DFT results

CrFe4Pd (No. 216) by DFT (r2SCAN) -> log moment slope with log volume 0.66, hydrostatic bulk modulus 146 GPa
Sc2Ni3Pt3 (No. 47) by DFT (r2SCAN) -> log moment slope with log volume 1.23, hydrostatic bulk modulus 188 GPa
Zr4Cu3Ga (No. 25) by DFT (r2SCAN) -> log moment slope with log volume 3.61, hydrostatic bulk modulus 122 GPa
Ba3ZnFe2O9 (No. 164) by r2SCAN+U -> log moment slope with log volume 0.85, hydrostatic bulk modulus 126 GPa
SrLaAl (No. 63) by DFT (r2SCAN) -> log moment slope with log volume 0.15, hydrostatic bulk modulus 22.1 GPa
Sc3C (No. 166) by DFT (r2SCAN) -> log moment slope with log volume 1.04, hydrostatic bulk modulus 71.2 GPa
V6CoAu (No. 200) by DFT (r2SCAN) -> log moment slope with log volume 8.47, hydrostatic bulk modulus 177 GPa
La2Fe2Si2B (C2/m) by DFT (r2SCAN) -> log moment slope with log volume 2.83, hydrostatic bulk modulus 68.4 GPa
Y8ZnC4 (C2/m) by DFT (r2SCAN) -> log moment slope with log volume 2.47, hydrostatic bulk modulus 66.7 GPa
Ca5FePb3 (No. 193) by DFT (r2SCAN) -> log moment slope with log volume 0.35, hydrostatic bulk modulus 35.0 GPa
DyFe4Ge2 (P42/mnm) by DFT (r2SCAN) (remark: 4f moments left out) -> log moment slope with log volume 0.70, hydrostatic bulk modulus 123 GPa
Ca9Al4 (No. 87) by DFT (r2SCAN) -> log moment slope with log volume 0.88, hydrostatic bulk modulus 28.7 GPa
CeAgAs2 (No. 129) by DFT (r2SCAN) -> log moment slope with log volume 1.34, hydrostatic bulk modulus 79.8 GPa
VNi5Al4 (No. 123) by DFT (r2SCAN) -> log moment slope with log volume 1.84, hydrostatic bulk modulus 178 GPa
La5AgZn4 (No. 123) by DFT (r2SCAN) -> log moment slope with log volume 2.90, hydrostatic bulk modulus 50.3 GPa
V2WCo9 (R3m) by DFT (r2SCAN) -> log moment slope with log volume 2.84, hydrostatic bulk modulus 240 GPa
Ba4Sr2Au (No. 12) by DFT (r2SCAN) -> log moment slope with log volume -0.51, hydrostatic bulk modulus 10.2 GPa
Eu3WO6(BO3) (P63) by DFT (r2SCAN) -> log moment slope with log volume 0.01, hydrostatic bulk modulus 89.0 GPa
Mn2Ni3Ge (No. 166) by DFT (r2SCAN) -> log moment slope with log volume 0.46, hydrostatic bulk modulus 153 GPa
Y3CoZn (P-1) by DFT (r2SCAN) -> log moment slope with log volume 1.46, hydrostatic bulk modulus 48.8 GPa
Ca2LaGaN (No. 123) by DFT (r2SCAN) -> log moment slope with log volume 2.83, hydrostatic bulk modulus 59.1 GPa
La2Co3Si (No. 166) by DFT (r2SCAN) -> log moment slope with log volume 9.57, hydrostatic bulk modulus 82.0 GPa
Fe4GaSb12 (No. 204) by DFT (r2SCAN) -> log moment slope with log volume 2.77, hydrostatic bulk modulus 73.8 GPa
Ti4Mn3Rh (No. 47) by DFT (r2SCAN) -> log moment slope with log volume 7.39, hydrostatic bulk modulus 129 GPa
Fe3Co2Pt4 (C2/m) by DFT (r2SCAN) -> log moment slope with log volume 0.36, hydrostatic bulk modulus 216 GPa
La2FeRu3 (No. 166) by DFT (r2SCAN) -> log moment slope with log volume 2.58, hydrostatic bulk modulus 125 GPa
YTa2CrC4 (No. 63) by DFT (r2SCAN) -> log moment slope with log volume 4.05, hydrostatic bulk modulus 235 GPa
Ba2TaSe2S2 (No. 139) by r2SCAN+rVV10 -> log moment slope with log volume 1.30, hydrostatic bulk modulus 64.0 GPa
NbNiRhIn (No. 216) by DFT (r2SCAN) -> log moment slope with log volume 1.35, hydrostatic bulk modulus 191 GPa
Zr2MnIr2CuAl2 (P-4m2) by DFT (r2SCAN) -> log moment slope with log volume 0.85, hydrostatic bulk modulus 166 GPa
CoPdPt4 (No. 123) by DFT (r2SCAN) -> log moment slope with log volume 0.53, hydrostatic bulk modulus 241 GPa
HfCoPt2 (No. 123) by DFT (r2SCAN) -> log moment slope with log volume 1.72, hydrostatic bulk modulus 217 GPa